Calculated properties

With RPBE//rev-vdW-DF2, we obtain for a SiH2Cl adsorbate on Si-terminated Mo3Si(110) bearing 17.7 F atoms nm⁻² (simulation cell of 1.35 nm² in the surface plane) (remark: the same calculation in rev-vdW-DF2 missed its lab check on clean surfaces; the surface itself rearranges) a formation energy taking SiH4(g), HCl(g) and H2(g) as reference states of 1.44 eV and a shift in adsorption energy vs. the clean surface (positive if weaker) of 2.80 eV.
With RPBE, we obtain for an atom of ruthenium in place of silicon at the coherent boundary between the (001) face of C54 TiSi2 and the O-terminated (0001) face of α-quartz SiO2 (one solute atom per 0.59 nm², matched at 1:1 surface cells, rotated by 0.1°, SiO2 strained by -2.9% and -3.4%, with a the shortest axis and c the longest) (remark: the same calculation in r2SCAN missed its lab check; an idealized interface, with no sites tried inside the SiO2; may depend strongly on the coverage; the conductor would break within itself first; the fracture surfaces are metastable; the bare oxygen-rich face may have a lower form) a ΔW_sep per solute atom (Rice-Wang), solute on the TiSi2 fracture surface, negative for embrittlement of -0.24 eV.
With HSE06-D3(BJ) on r2SCAN+rVV10 geometries, we obtain for one Cl atom on free-standing monolayer h-BN with a tetravacancy centred on a missing N (the N and its three neighbours) whose 6 edge atoms are O (remark: barely checked against measurements; a site away from the opening is lower) a BE at the most stable site (vs. gas-phase atom, positive if bound) of 0.23 eV, an energy relative to ½ Cl2, at its deepest site of 1.08 eV and a ΔE vs a pristine-sheet adatom (deepest site) of 0.26 eV.
Calculations on a Si atom (bonded to 1 O at 1.68 Å and 3 Si at 2.39 to 2.54 Å; 1.3 Å from the defect's centre; 0.4 Å into the Si from the Si/SiO2 interface at the channel's lower face) at an O vacancy (charge 0; 0.2 Å into the Si from the Si/SiO2 interface at the channel's lower face) in a stack of HfO2/SiO2/Si(001) with HSE06 ΔSCF (remark: atoms' shifts narrowly missed their lab check; one small model of the interface; the frozen core made Si's shifts 12% too large in test molecules) yield a Si 2p core-level binding-energy shift ΔE_B from the average peak position inside the pristine silicon of 1.31 eV.
Calculations on gas-phase ligand exchange between Co(CH2CHCH2)(CO)3 and SiCl4 to form CoCl(CO)3 and SiCl3CH2CHCH2 with r2SCAN-D4//ωB97X-D3(BJ) (remark: not checked against measurements) yield a TS enthalpy at 298 K relative to separated reactants (singlet pathway, step 1 of 2) of 169.6 kJ/mol.
Calculations on Ga_As defect near the interface between Al2O3 and As-terminated GaAs(001) (3.4 Å into the GaAs from interface 2, the lower As-terminated (001) face of GaAs against Al2O3, at a site bonded to 4 Ga) with TASK (remark: one site in one model; not converged with the cell's size; the same calculation in HSE06 missed its lab check) yield an effective U for charge state -1 of 0.39 eV.
With r2SCAN with semicore states, we obtain for an O atom (bonded to 4 In at 2.11 to 2.41 Å) in amorphous form of In2O3 (quenched sample no. 6, free of defects) (remark: such values missed their lab check; a learned potential made the glass) a ¹⁷O QCC (C_Q) of 3.78 MHz.
With PBE0-D3(BJ), we obtain for the gas-phase reaction Ir(C5Me5)(CO)2 → Ir(CO)2 + C5Me5 (remark: not checked against measurements; spin-orbit coupling is treated only roughly) an entropy of reaction, ΔS_rxn (T = 298 K, P = 1 bar) of 189 J/(mol K).
With PBE0-D3(BJ) on r2SCAN+rVV10 geometries, we obtain for the reaction Al-O + H2 → Al-H + H-O of one molecule with one Al-O bond in amorphous HfAl2O5 network (for cleavage of one 1.66 Å bond selected for a low transition-state energy, where the attacked Al has 4 O neighbors and the departing O has 2 Al neighbors, with an Al–O–Al angle of 139°) (remark: the same calculation in r2SCAN+rVV10 missed its lab check on reaction energies; a learned potential made the glass; other bonds change too; the search is unsure in glasses with a metal; the attacked bond doesn't fully break) a Δ_rE relative to the infinitely separated molecule and glass, negative if exoergic of 0.81 eV.
With ωB97M-V/SMD//B3LYP-D4, we obtain for hydrolytic Si–N scission mediated by aqueous NH3 in a Si(NHSiH3)2(NH2)-NH2 cluster representing silicon nitride (with 3 extra explicit water molecules and 1 M etchant, via an associative route) (remark: this method missed its lab check) a ΔG(separated reactants → reactant complex) at 25 °C of 21.8 kJ/mol, a Gibbs free energy difference ΔG at 25 °C of transition state 1 (Si-O formation accompanied by H transfer) with respect to the sum of the isolated reactants of 72.3 kJ/mol, a G(first intermediate, adduct) − G(separated reactants) at 25 °C of 71.0 kJ/mol, a ΔG(IM2) relative to isolated reactants (adduct, T = 25 °C) of 9.2 kJ/mol and a relative free energy of the product complex (PC) at 25 °C, with the sum of the isolated reactants set to zero of -27.9 kJ/mol.
Calculations on a free-standing (111) film of 6 cation layers cut from monoclinic (P21/c) ZrO2 (bare, doped with 2 Y for Zr and 1 O vacancy per 49 Å² cell, dopants in the outermost cation layer) with LDA on r2SCAN+rVV10 geometries (remark: the same calculation in r2SCAN+rVV10 missed its lab check) yield an energy change on moving Y from the middle of the film to this layer (negative if favorable) of -0.816 eV per Y.
Calculations on a knocked-on arsenic atom in cubic AlAs (F-43m, No. 216) (PKA coordinated by 4 Al, 144-atom supercell, 0 K, recoil direction [0.17 -1 0.01], 48° from the direction to a bonded neighbor, impact parameter 1.6 Å with the Al atom 4.4 Å ahead, single trajectory, PKA energy 17.2 eV) with r2SCAN molecular dynamics yield a potential energy relative to the perfect crystal at 61.28 fs of 10.49 eV, a potential energy relative to the perfect crystal at 93.47 fs of 12.08 eV, a potential energy relative to the perfect crystal at 137.3 fs of 12.97 eV, a potential energy relative to the perfect crystal at 200.6 fs of 11.86 eV, a potential energy relative to the perfect crystal at 302.87 fs of 12.26 eV and a potential energy relative to the perfect crystal at 453.83 fs of 10.83 eV.